At the r²SCAN with the gap of HSE06, with independent particles level, Hf3Ni3AlGeAs (space group C2221, orthorhombic) shows a film's extinction coefficient k at 365 nm of 2.47 and a film's refractive index n at 365 nm of 4.02.
According to r²SCAN, with independent particles, TaNi2Te2 (tantalum nickel telluride) (space group P-3m1, trigonal) has a film's extinction coefficient k at 365 nm of 1.98 and a film's refractive index n at 365 nm of 2.94.
At the r²SCAN with the gap of HSE06, with independent particles level, Ba6Pb10Zr5O16S10 (space group I4/mmm, tetragonal) shows a film's extinction coefficient k at 365 nm of 2.07 and a film's refractive index n at 365 nm of 3.74.
According to r²SCAN with the gap of HSE06, with independent particles, Zr4Ni4GaGe2As (space group R3m, rhombohedral) has a film's extinction coefficient k at 365 nm of 2.69 and a film's refractive index n at 365 nm of 3.78.
According to r²SCAN, with independent particles, Dy3PbC (dysprosium lead carbide) (space group Pm-3m, cubic) has a film's extinction coefficient k at 365 nm of 2.30 and a film's refractive index n at 365 nm of 3.35.
At the r²SCAN, with independent particles level, W4Re3CN2 (space group P-6m2, hexagonal) shows a film's extinction coefficient k at 365 nm of 2.52 and a film's refractive index n at 365 nm of 3.50.
According to r²SCAN+rVV10 with the gap of HSE06, with independent particles, NaLi7Mg4Cd4Bi8 (space group I-4m2, tetragonal) has a film's extinction coefficient k at 365 nm of 2.34 and a film's refractive index n at 365 nm of 4.11.
According to r²SCAN, with independent particles, Ga8As7N (space group F-43m, cubic) has a film's extinction coefficient k at 365 nm of 1.28 and a film's refractive index n at 365 nm of 3.91.
At the r²SCAN+D4, with independent particles level, TaGaSi (tantalum gallium silicide) (space group Cmcm, orthorhombic) shows a film's extinction coefficient k at 365 nm of 3.05 and a film's refractive index n at 365 nm of 3.86.
At the r²SCAN with the gap of HSE06, with independent particles level, ReAlSi (rhenium aluminum silicide) (space group P4/nmm, tetragonal) shows a film's extinction coefficient k at 365 nm of 1.14 and a film's refractive index n at 365 nm of 4.97.
At the r²SCAN, with independent particles level, Sc2RuIr (space group Fm-3m) shows a film's extinction coefficient k at 365 nm of 1.95 and a film's refractive index n at 365 nm of 3.36.
At the r²SCAN+rVV10 with the gap of HSE06, with independent particles level, ZnRu2Te5 (space group Imm2) shows a film's extinction coefficient k at 365 nm of 2.28 and a film's refractive index n at 365 nm of 3.82.
According to r²SCAN, with independent particles, rutile vanadium dioxide has a film's extinction coefficient k at 365 nm of 1.01 and a film's refractive index n at 365 nm of 3.00.
According to r²SCAN with the gap of HSE06, with independent particles, Sc5Zr4TiCo5Ni5As10 (space group R3m) has a film's extinction coefficient k at 365 nm of 2.45 and a film's refractive index n at 365 nm of 4.04.
According to r²SCAN+U, with independent particles, FeIrO2 (space group R-3m) has a film's extinction coefficient k at 365 nm of 1.91 and a film's refractive index n at 365 nm of 1.66.
According to r²SCAN, with independent particles, Re2Os intermetallic (space group R3m, rhombohedral) has a film's extinction coefficient k at 365 nm of 3.72 and a film's refractive index n at 365 nm of 3.71.
At the r²SCAN, with independent particles level, AuGe2 (gold germanide) (space group Pbca, orthorhombic) shows a film's extinction coefficient k at 365 nm of 3.84 and a film's refractive index n at 365 nm of 1.92.
According to r²SCAN, with independent particles, Hf3InC (hafnium indium carbide) (space group Pm-3m, cubic) has a film's extinction coefficient k at 365 nm of 3.61 and a film's refractive index n at 365 nm of 2.80.
According to r²SCAN+rVV10, with independent particles, Li2CdSi (space group P63/mmc) has a film's extinction coefficient k at 365 nm of 3.09 and a film's refractive index n at 365 nm of 3.12.
At the r²SCAN with the gap of HSE06, with independent particles level, ullmannite-type IrSbSe (space group P213) shows a film's extinction coefficient k at 365 nm of 2.49 and a film's refractive index n at 365 nm of 4.35.
At the r²SCAN with the gap of HSE06, with independent particles level, TiRuIrAl intermetallic (space group F-43m, cubic) shows a film's extinction coefficient k at 365 nm of 2.58 and a film's refractive index n at 365 nm of 4.57.
At the r²SCAN, with independent particles level, Li3CuZn2Ge2 (space group P-4m2) shows a film's extinction coefficient k at 365 nm of 3.80 and a film's refractive index n at 365 nm of 2.34.
According to r²SCAN with the gap of HSE06, with independent particles, ScMgRuSb (scandium magnesium ruthenium antimonide) (space group F-43m, cubic) has a film's extinction coefficient k at 365 nm of 2.95 and a film's refractive index n at 365 nm of 3.96.
At the r²SCAN, with independent particles level, Ti2TaRe3 intermetallic (space group P-3m1, trigonal) shows a film's extinction coefficient k at 365 nm of 2.62 and a film's refractive index n at 365 nm of 4.08.